Q: What does r²SCAN give for a threefold-coordinated Ge atom with one dangling bond and three Ge neighbours, near the interface between GeO2 and Ge(001) (1.5 Å into the Ge from interface 2, total charge 0, reaction: Ge-H → H in one of that atom's back bonds) (remark: one path at one site in one model; not checked against measurements)?
A: The E_a (forward) is 1.02 eV, the activation energy for the reverse reaction, E_a,r is 0.38 eV and the energy of reaction (final minus initial state) is 0.64 eV.

Task: estimate the transition-state theory on RPBE with r2SCAN+rVV10's prefactor result for a single Cu adatom on a single pseudomorphic layer of Mo on Ru(0001) (remark: not checked against measurements; the added element's arrangement is assumed).
Answer: jump rate per path along the easiest diffusion direction at 25 °C 8.7e+10 s⁻¹